{"compound": "SrMgAu2", "space_group": "R-3m", "method": "r2SCAN", "D(EF) [per eV per atom]": 0.41}
{"compound": "C18H21O6P", "space_group": "P1", "method": "r2SCAN + SOC", "spin splitting of the valence band [meV]": 0.00, "spin-splitting energy ΔE (CB) [meV]": 0.00}
{"compound": "Sr3As4", "space_group": "Fdd2", "method": "r2SCAN+rVV10", "avg. Bader vol. (Sr) [Å^3]": 20.0, "avg. Bader vol. (As) [Å^3]": 34.5}
{"compound": "Ca2Ni16Ga", "space_group": "R3m", "method": "r2SCAN", "maximum ρλ over the transport axes [×10⁻¹⁶ Ω m²]": 18.4, "spin polarization P of the electric current [%]": 67}
{"compound": "GeSeCl2", "space_group": "Pnna", "method": "r2SCAN+rVV10", "ΔEf [eV atom⁻¹]": -0.8}
{"compound": "Bi3S4", "space_group": "C2/m", "method": "r2SCAN+rVV10", "Im ε_inter at ħω = 0.5 eV": 8.2, "Im ε_inter at ħω = 0.75 eV": 11, "Im ε_inter at ħω = 1 eV": 9.7, "Im ε_inter at ħω = 1.25 eV": 6.3, "Im ε_inter at ħω = 1.5 eV": 4.9, "Im ε_inter at ħω = 2 eV": 7.5}
{"compound": "GdMoO4Cl", "space_group": "C2/m", "method": "r2SCAN", "largest local spin moment inside an integration sphere [μB]": 6.88}
{"compound": "SmPdP", "space_group": "P63/mmc", "method": "r2SCAN", "remark": "metallic, and in good metals electrons carry most of the heat", "B/G": 2.32, "longitudinal sound velocity [km/s]": 4.83, "sound velocity vT (shear mode) [km/s]": 2.53, "vm [km/s]": 2.83, "Debye characteristic temperature [K]": 312, "κL,min [W m⁻¹ K⁻¹]": 0.76}
{"compound": "CsRb3Se2", "space_group": "Pmc21", "method": "r2SCAN+rVV10", "electron occupation of the 5p subshell per cesium atom": 5.9, "VBM-referenced center of mass of the occupied Cs 5p partial DOS [eV]": -8.44, "electron occupation of the 4p subshell per rubidium atom": 6.0, "VBM-referenced center of mass of the occupied Rb 4p partial DOS [eV]": -10.95, "electron occupation of the 4p subshell per selenium atom": 5.4, "VBM-referenced center of mass of the occupied Se 4p partial DOS [eV]": -0.38}
{"compound": "ordered Ba3BiAs0.5P0.5", "space_group": "P21/c", "method": "r2SCAN+rVV10", "B/G": 2.38, "longitudinal sound velocity [km/s]": 2.92, "sound velocity vT (shear mode) [km/s]": 1.52, "vm [km/s]": 1.70, "Debye characteristic temperature [K]": 143, "κL,min [W m⁻¹ K⁻¹]": 0.27}
{"compound": "ordered Rb0.5K1.5CdH4", "space_group": "P-3m1", "method": "r2SCAN", "computed band gap [eV]": 3.5}
{"compound": "RaAl2O(BO3)2", "space_group": "R32", "method": "r2SCAN", "electron effective mass [m_e]": 0.51}
{"compound": "PaRu3H", "space_group": "Pm-3m", "method": "r2SCAN", "optical absorption per unit volume of a small spherical particle in water between 400 and 700 nm [μm²/μm³]": 14, "optical absorption per unit volume of a small spherical particle in water between 700 and 1350 nm [μm²/μm³]": 3.9}
{"compound": "Na2ZrOsO6", "space_group": "Fm-3m", "method": "r2SCAN", "avg. Bader charge (Na) [e]": 0.91, "avg. Bader charge (Zr) [e]": 2.64, "avg. Bader charge (Os) [e]": 2.66, "avg. Bader charge (O) [e]": -1.19}
{"compound": "RbPdH2F8", "space_group": "P-1", "method": "HSE06", "computed band gap [eV]": 1.7}
{"compound": "LiAg5F8", "space_group": "C2", "method": "r2SCAN", "net magnetization [μB per atom]": 0.0}